Calculated properties

## the gas-phase dissociative electron attachment e⁻ + triaz → (CH3)2CHNN + NiPr⁻, parent molecule: the neutral radical of the 1,3-diisopropyltriazenido ligand
CCSD(T)//ωB97X-D3(BJ) results
remark: not checked against measurements
0 K thermochemical threshold energy: 1.39 eV

## gas-phase electron-impact dissociative ionization e + Y(NCO)3 → Y(NCO)2⁺ + NCO + 2e
CCSD(T)//ωB97X-D3(BJ) results
remark: not checked against measurements
0 K thermochemical threshold energy: 11.76 eV

## theta-Al2O3 (space group C2/m), Ga on Al's site next to Si on Al's site, charge 0, spin 1/2, on the Al site with 4 O at a mean 1.77 Å and the Al site with 4 O at a mean 1.77 Å, about C1 symmetry, nucleus: Si with 4 O at 1.66 to 1.72 Å, part of the defect and with the most spin
HSE06 results
remark: this charge is never the stable one
Voronoi spin population of the atom: 0.257 electrons
local s-channel spin population (PAW-sphere projection): 0.037 electrons
integrated p spin density inside the atomic PAW sphere: 0.056 electrons
Nd↑ − Nd↓ in the atom's PAW sphere: 0.028 electrons

## an extra Tl atom in amorphous Al2O3, charge +3, Fermi level at mid-gap, mean over cells' lowest sites
r2SCAN+rVV10 on r2SCAN geometries results
remark: not checked against measurements; a learned potential made the glass
E_sol (ref. bulk Tl): 4.67 eV
solution energy relative to a free Tl atom: 2.32 eV

## the reaction CH2C* → CHC* + H* on Rh(100)
r2SCAN+rVV10//rev-vdW-DF2 results
remark: not checked against measurements
ΔEr (each adsorbed species calculated separately): -0.25 eV

## Al-vacancy defect near the interface of pseudomorphically strained Al0.5Ga0.5N on GaN(0001), 3.5 Å into the Al0.5Ga0.5N from interface 2, the N face, (000-1), of GaN against Al0.5Ga0.5N, at a site bonded to 4 N, Fermi level at the VBM of GaN, against fcc Al
r2SCAN results
remark: one site in one model; the defect moves or rebonds away from this site; not checked against measurements
ΔEf, charge state +2: 9.83 eV

## Ni3Si (space group #221), Re diffusing by the vacancy mechanism, on Ni's site, paired with a vacancy of Ni
optB86b-vdW on r2SCAN geometries results
remark: not checked against measurements; activation energies built on it missed their lab check
migration barrier in all three dimensions: 1.07 eV
highest saddle-point energy for solute jumps, relative to the most stable solute–vacancy pair: 1.02 eV

## Sb_i in amorphous AlN, charge 0, mean over cells' lowest sites
HSE06 on r2SCAN geometries results
remark: not checked against measurements; a learned potential made the glass; charge or spin leaves the guest in some cells; the glass settled further in some cells
solution energy relative to a free Sb atom: 0.68 eV